Relaxed structures from a DFT study of the gas-phase insertion TaF5 + SiHCl → Ta(SiHClF)F4

They can include metastable forms and fragments. Learned potentials proposed many of the starting structures.

A free molecule (1 Cl, 5 F, 1 H, 1 Si and 1 Ta atoms, singlet), relaxed in ωB97X-D3(BJ):
9
pbc="F F F"
Ta 0.089 -0.528 1.1
F 0.529 -2.013 0.033
F -0.377 1.188 1.693
F 1.694 -0.559 2.022
F -1.537 -1.262 1.608
F 0.412 2.19 -1.208
Si 0.112 0.623 -1.239
H 0.944 0.033 -2.309
Cl -1.866 0.329 -1.699

The reactants' complex (1 Cl, 5 F, 1 H, 1 Si and 1 Ta atoms, singlet), relaxed in ωB97X-D3(BJ):
9
pbc="F F F"
Ta -0.022 0.249 0.893
F -0.51 1.785 1.784
F 0.947 -0.612 2.209
F 1.499 0.985 0.091
F -1.596 -0.688 1.279
F 0.317 -1.329 -0.431
Si -0.342 -1.044 -2.129
H 0.918 -0.287 -2.499
Cl -1.21 0.942 -1.197
